Simulation summary

With HSE06, we obtain for the (110) face of Sc6As2S (C2/m, monoclinic) (film 14.1 angstroms in thickness) a calculated energy band gap of 0.00 eV.
In experiments on CoPS (pyrite-type derivative, tetragonal), the band gap is 0.4 eV (298 K). Calculations on CoPS (cobalt phosphosulfide) (Pmn21, orthorhombic) with r2SCAN+rVV10 yield a calculated energy band gap of 0.37 eV.
Calculations on the (010) face of CuRh5 (C2/m, monoclinic) (film 7.5 angstroms in thickness) with HISS yield a calculated energy band gap of 0.00 eV.
With HSE06, we obtain for the (110) face of InAu5Y4 (P4/mmm, tetragonal) (film 10.0 angstroms in thickness) a calculated energy band gap of 0.00 eV.
With HSE06, we obtain for a (10-10)-oriented film of CuRh3Ti2 (film thickness ~7 Å, {211}-oriented with respect to the parent cubic axes, Mn in place of the outermost Cu) a calculated energy band gap of 0.00 eV.
Calculations on the (001) surface of Rh6Zn5B (Immm) (18.4 Å film) with HSE06 yield a calculated energy band gap of 0.00 eV.
Calculations on Al10RhCuNi8 (I4/mmm, tetragonal) with GGA-PBEsol yield a calculated energy band gap of 0.00 eV.
With PBEsol+SOC, we obtain for the (100) face of GaCuPt2Sr (I-4m2, tetragonal) (film 8.3 angstroms in thickness) a calculated energy band gap of 0.00 eV.
Experiment gives LaTe (Fm-3m) a band gap of 0 eV (NaCl type, a metal, no gap). With BEEF-vdW, we obtain for B1 lanthanum monotelluride a calculated energy band gap of 0.00 eV.
With WC, we obtain for a (10-10)-oriented film of Ag6LaBa2 (thickness ≈ 7 Å, indexed as {11-20} in the underlying hexagonal cell, Au substituted for the outermost Ag) a calculated energy band gap of 0.00 eV.
With LDA, we obtain for a (010)-oriented film of InBi2SbTe6 (about 10 Å thick, orientation given in the ordered crystal's axes, with scandium in place of the outermost antimony) a calculated energy band gap of 0.00 eV.
With HSE06, we obtain for the (100) face of Sn2Ti2Sc2O (I4/mmm, tetragonal) (film 6.2 angstroms in thickness) a calculated energy band gap of 0.00 eV.
Calculations on the (100) face of AgTi2 (I4/mmm, tetragonal) (film 5.8 angstroms in thickness) with LDA yield a calculated energy band gap of 0.00 eV.
Calculations on Hg3Pd6Mg3La2Sr (F222, orthorhombic) with GGA-PBEsol yield a calculated energy band gap of 0.00 eV.
Calculations on the (001) face of SnNb4Se8 (F-43m, cubic) (film 5.3 angstroms in thickness) with HSE06 yield a calculated energy band gap of 0.00 eV.
With HSE06, we obtain for the (11-20) face of AlMoN2 (P3m1, trigonal) (film 7.5 angstroms in thickness) a calculated energy band gap of 0.00 eV.
With HSE06, we obtain for the (101) face of Zn2RuTi3 (P4/mmm, tetragonal) (film 8.8 angstroms in thickness) a calculated energy band gap of 0.00 eV.
With r²SCAN, we obtain for the (010) face of VNbC (C2/m, monoclinic) (film 9.0 angstroms in thickness) a calculated energy band gap of 0.00 eV.
With HSE06, we obtain for Y2Rh2In (Immm) a calculated energy band gap of 0.00 eV.
With HISS+SOC, we obtain for a (010) film of Li2PbO3 (about 14 Å thick, with Cr for the outermost Pb) a calculated energy band gap of 2.74 eV.
Calculations on ordered Ba0.875Ca0.125Pb2 (Pm, monoclinic) with HSE06 (remark: doubtful: the gap is so narrow that the bands may be crossed or inverted) yield a calculated energy band gap of 0.07 eV.
Calculations on Co4Ir8MoTa3 (Cm, monoclinic) with HSE06 yield a calculated energy band gap of 0.00 eV.
With HISS, we obtain for a (100)-oriented film of Al4CuRu (with a thickness of about 12 Å) a calculated energy band gap of 0.00 eV.
Calculations on a (100)-oriented film of PdRhLaSbAs (approximately 9 Å thick, indexed in the unit cell of the ordered structure) with HSE03 yield a calculated energy band gap of 0.00 eV.